First-principles data

At the RPBE//r2SCAN+rVV10 level, the reaction Ga* + 3 F* + NH3(g) → Ga vacancy + GaF2(NH2)(g) + HF(g) at a top Ga atom (originally bonded to 5 F) on GaF3(01-12) surface at its five-coordinated site (2.01 nm² surface cell) (remark: r2SCAN+rVV10 missed its lab check on which materials etch) shows an overall reaction energy, normalized per atom removed of 2.57 eV.
According to RPBE//r2SCAN+rVV10, the etch reaction LaF3(s) + CF3COOH(g) → LaF2(CF3COO)(g) + HF(g) of periodic bulk crystal of LaF3 (P-3c1) (remark: only r2SCAN+rVV10 has a lab check's verdict) has an overall reaction energy, normalized per atom removed of 2.27 eV.
At the HSE06-D3(BJ)//r2SCAN+rVV10 level, the reaction Mg* + 2 Cl* + 2 Hacnac(g) → Mg vacancy + Mg(acnac)2(g) + 2 HCl(g) (acnac = 4-iminopent-2-en-2-olate) at a top Mg atom (originally bonded to 5 Cl) on MgCl2(10-14) (1.56 nm² cell) (remark: r2SCAN+rVV10 missed its lab check on which materials etch) shows an overall reaction energy, normalized per atom removed of 2.99 eV.
At the rev-vdW-DF2//r2SCAN+rVV10 level, the reaction In* + 3 F* + 3 Hdmae(g) → In vacancy + In(dmae)3(g) + 3 HF(g) (dmae = 2-dimethylaminoethoxide) at a top In atom (originally bonded to 6 F) on (01-12) facet of InF3 (1.17 nm² surface cell) (remark: r2SCAN+rVV10 missed its lab check on which materials etch) shows an overall reaction energy, normalized per atom removed of 3.56 eV.
At the HSE06-D3(BJ)//r2SCAN+rVV10 level, the reaction Ca* + 2 F* + HNMe2(g) → Ca vacancy + CaF(NMe2)(g) + HF(g) at a top Ca atom (originally bonded to 7 F) on (111) facet of CaF2 (1.52 nm² surface cell) (remark: r2SCAN+rVV10 missed its lab check on which materials etch) shows an overall reaction energy, normalized per atom removed of 8.06 eV.
According to rev-vdW-DF2//r2SCAN+rVV10, the reaction La* + 3 Cl* + 2 PEt3(g) → La vacancy + LaCl3(PEt3)2(g) at a top La atom (originally bonded to 8 Cl) on (10-10) facet of LaCl3 (1.96 nm² surface cell) (remark: not checked against measurements) has an overall reaction energy, normalized per atom removed of 2.30 eV.
At the ωB97M-V//r2SCAN+rVV10 level, the reaction Zr* + 4 F* + 4 CH4(g) → Zr vacancy + Zr(CH3)4(g) + 4 HF(g) at a top Zr atom (originally bonded to 6 F) on amorphous ZrF4 (a-ZrF4) (1.39 nm² surface cell) (remark: r2SCAN+rVV10 missed its lab check on which materials etch; one site of one small amorphous model) shows an overall reaction energy, normalized per atom removed of 12.81 eV.
At the RPBE//r2SCAN+rVV10 level, the reaction Al* + 3 F* + SiBr4(g) → Al vacancy + AlF2Br(g) + SiFBr3(g) at a top Al atom (originally bonded to 5 F) on α-AlF3(11-20) (1.39 nm² cell) (remark: r2SCAN+rVV10 missed its lab check on which materials etch) shows an overall reaction energy, normalized per atom removed of 1.97 eV.
According to ωB97M-V//r2SCAN+rVV10, the etch reaction SrF2(s) + HNMe2(g) → SrF(NMe2)(g) + HF(g) of bulk SrF2 (Fm-3m) (remark: only r2SCAN+rVV10 has a lab check's verdict) has an overall reaction energy, normalized per atom removed of 6.34 eV.
According to RPBE//r2SCAN+rVV10, the reaction Hf* + 4 F* + 4 NH3(g) → Hf vacancy + Hf(NH2)4(g) + 4 HF(g) at a top Hf atom (originally bonded to 6 F; already out on the surface, 6.3 Å from its lattice site) on fluorinated monoclinic HfO2(-111), with 18.3 F per nm² (in a rebuilt form of the surface, 1.31 nm² cell) (remark: r2SCAN+rVV10 missed its lab check on which materials etch; the surface has many rebuilt forms, and lower ones may exist; the surface is metastable, as it has a lower form) has an overall reaction energy, normalized per atom removed of 5.93 eV.
According to ωB97M-V//r2SCAN+rVV10, the etch reaction 1/2 Al2O3(s) + 3 HCl(g) + CH3CN(g) → AlCl3(CH3CN)(g) + 1.5 H2O(g) of periodic bulk crystal of Al2O3 (R-3c) (remark: only r2SCAN+rVV10 has a lab check's verdict) has an overall reaction energy, normalized per atom removed of 0.36 eV.
At the rev-vdW-DF2//r2SCAN+rVV10 level, the reaction Hf* + 4 Cl* + 3 Htfac(g) → Hf vacancy + HfCl(tfac)3(g) + 3 HCl(g) (tfac = trifluoroacetylacetonate) at a top Hf atom (originally bonded to 4 O and 3 Cl) on chlorinated monoclinic HfO2(-111), with 9.2 Cl per nm² (1.31 nm² cell) (remark: r2SCAN+rVV10 missed its lab check on which materials etch; includes the strain of a crowded layer; may include a rearrangement of the surface) shows an overall reaction energy, normalized per atom removed of 0.08 eV.
At the RPBE//r2SCAN+rVV10 level, the etch reaction FeCl2(s) + 2 NH3(g) → FeCl2(NH3)2(g) of periodic bulk crystal of FeCl2 (C2/m) (remark: only r2SCAN+rVV10 has a lab check's verdict) shows an overall reaction energy, normalized per atom removed of -0.77 eV.
At the ωB97M-V//r2SCAN+rVV10 level, the reaction Sn* + 4 F* + 4 CF3COOH(g) → Sn vacancy + Sn(CF3COO)4(g) + 4 HF(g) at a top Sn atom (originally bonded to 6 F) on SnF4(001) (1.65 nm² cell) (remark: r2SCAN+rVV10 missed its lab check on which materials etch) shows an overall reaction energy, normalized per atom removed of 4.11 eV.
At the HSE06-D3(BJ)//r2SCAN+rVV10 level, the reaction Sn* + 4 F* + 3 SiBr4(g) → Sn vacancy + SnFBr3(g) + 3 SiFBr3(g) at a top Sn atom (originally bonded to 5 O and 1 F) on fluorinated rutile SnO2(110) slab with 9.3 surface F per nm² (1.29 nm² surface cell) (remark: r2SCAN+rVV10 missed its lab check on which materials etch; sensitive to the slab's thickness) shows an overall reaction energy, normalized per atom removed of 2.53 eV.
According to r2SCAN+rVV10, the etch reaction MgF2(s) + CH3COOH(g) → MgF(CH3COO)(g) + HF(g) of periodic bulk crystal of MgF2 (P42/mnm) has an overall reaction energy, normalized per atom removed of 3.89 eV.
At the r2SCAN+rVV10 level, the reaction Ti* + 4 Htfac(g) → Ti vacancy holding 4 H + Ti(tfac)4(g) (tfac = trifluoroacetylacetonate) at a top Ti atom (originally bonded to 5 O) on bare anatase TiO2(101) (1.55 nm² cell) (remark: this method missed its lab check on which materials etch) shows an overall reaction energy, normalized per atom removed of -1.18 eV.
According to HSE06-D3(BJ)//r2SCAN+rVV10, the etch reaction 1/2 Cu2O(s) + H(Me2amd)(g) → Cu(Me2amd)(g) + 0.5 H2O(g) (Me2amd = N,N'-dimethylacetamidinate) of periodic bulk crystal of Cu2O (Pn-3m) (remark: only r2SCAN+rVV10 has a lab check's verdict) has an overall reaction energy, normalized per atom removed of 2.60 eV.
At the rev-vdW-DF2//r2SCAN+rVV10 level, the etch reaction ZnF2(s) + 2 H2O(g) → Zn(OH)2(g) + 2 HF(g) of periodic bulk crystal of ZnF2 (P42/mnm) (remark: only r2SCAN+rVV10 has a lab check's verdict) shows an overall reaction energy, normalized per atom removed of 2.73 eV.
According to HSE06-D3(BJ)//r2SCAN+rVV10, the reaction Li* + F* + THF(g) → Li vacancy + LiF(THF)(g) at a top Li atom (originally bonded to 5 F) on LiF(100) (1.18 nm² cell) (remark: not checked against measurements) has an overall reaction energy, normalized per atom removed of 3.32 eV.
At the RPBE//r2SCAN+rVV10 level, the reaction Cu* + 2 Cl* + iPrOH(g) → Cu vacancy + CuCl(OiPr)(g) + HCl(g) at a top Cu atom (originally bonded to 4 Cl) on (001) facet of CuCl2 (1.67 nm² surface cell) (remark: r2SCAN+rVV10 missed its lab check on which materials etch; a lower magnetic state may exist; its electronic state is in doubt) shows an overall reaction energy, normalized per atom removed of 1.79 eV.
According to RPBE//r2SCAN+rVV10, the reaction Hf* + 4 F* + 2 NH3(g) → Hf vacancy + HfF4(NH3)2(g) at a top Hf atom (originally bonded to 6 F) on amorphous HfOF2 (a-HfOF2) (1.39 nm² surface cell) (remark: not checked against measurements; one site of one small amorphous model) has an overall reaction energy, normalized per atom removed of -0.48 eV.
According to ωB97M-V//r2SCAN+rVV10, the reaction Hf* + 4 F* + 2 CH3OH(g) → HfF2(OCH3)2(g) + 2 HF(g) at the added Hf atom (originally bonded to 6 F) on HfF4(100) with one added HfF4 unit (1.52 nm² surface cell) (remark: r2SCAN+rVV10 missed its lab check on which materials etch) has an overall reaction energy, normalized per atom removed of 2.91 eV.
According to RPBE//r2SCAN+rVV10, the etch reaction CuCl(s) + H2O(g) → Cu(OH)(g) + HCl(g) of periodic bulk crystal of CuCl (F-43m) (remark: only r2SCAN+rVV10 has a lab check's verdict) has an overall reaction energy, normalized per atom removed of 2.52 eV.
At the RPBE//r2SCAN+rVV10 level, the reaction Y* + 3 HCl(g) + 2 NH3(g) → Y vacancy holding 3 H + YCl3(NH3)2(g) at a top Y atom (originally bonded to 5 O) on bare bixbyite Y2O3(111) (1.94 nm² cell) (remark: not checked against measurements) shows an overall reaction energy, normalized per atom removed of -2.82 eV.
According to rev-vdW-DF2//r2SCAN+rVV10, the reaction Mg* + 2 HCl(g) + 2 N2H4(g) → Mg vacancy holding 2 H + MgCl2(N2H4)2(g) at a top Mg atom (originally bonded to 5 O) on pristine MgO(100) surface (1.41 nm² surface cell) (remark: not checked against measurements) has an overall reaction energy, normalized per atom removed of -1.49 eV.
According to RPBE//r2SCAN+rVV10, the reaction Co* + 2 HCl(g) + 2 pyridine(g) → Co vacancy holding 2 H + CoCl2(py)2(g) (py = pyridine) at a top Co atom (originally bonded to 5 O) on bare CoO(100) (1.42 nm² cell) (remark: not checked against measurements; a structure isn't fully relaxed) has an overall reaction energy, normalized per atom removed of -2.40 eV.
According to r2SCAN+rVV10, the etch reaction ZnCl2(s) + 2 H(Me2amd)(g) → Zn(Me2amd)2(g) + 2 HCl(g) (Me2amd = N,N'-dimethylacetamidinate) of periodic bulk crystal of ZnCl2 (Pna21) has an overall reaction energy, normalized per atom removed of 2.85 eV.
According to HSE06-D3(BJ)//r2SCAN+rVV10, the reaction Pd* + 2 Cl* + 2 N2H4(g) → Pd vacancy + PdCl2(N2H4)2(g) at a top Pd atom (originally bonded to 4 Cl) on (110) facet of α-PdCl2 (1.55 nm² surface cell) (remark: not checked against measurements) has an overall reaction energy, normalized per atom removed of 1.60 eV.
At the HSE06-D3(BJ)//r2SCAN+rVV10 level, the reaction Si* + 4 Hacac(g) → Si vacancy holding 4 H + Si(acac)4(g) at a top Si atom (originally bonded to 4 O) on a-SiO2 with free OH at 1.4 per nm² (1.45 nm² surface cell) (remark: r2SCAN+rVV10 missed its lab check on which materials etch; a state may be metastable; another Si also takes a fifth neighbour, which the equation doesn't show; one patch of a glass that a learned potential made; the site is in a strained three-membered ring; the surface is metastable, as it has a lower form) shows an overall reaction energy, normalized per atom removed of -1.26 eV.
At the RPBE//r2SCAN+rVV10 level, the etch reaction CdF2(s) + 2 Hacac(g) → Cd(acac)2(g) + 2 HF(g) of periodic bulk crystal of CdF2 (Fm-3m) (remark: only r2SCAN+rVV10 has a lab check's verdict) shows an overall reaction energy, normalized per atom removed of 1.18 eV.
At the RPBE//r2SCAN+rVV10 level, the reaction La* + 3 HCl(g) + 2 pyridine(g) → La vacancy holding 3 H + LaCl3(py)2(g) (py = pyridine) at a top La atom (originally bonded to 6 O) on bare hexagonal La2O3(0001) (1.20 nm² cell) (remark: not checked against measurements) shows an overall reaction energy, normalized per atom removed of -3.41 eV.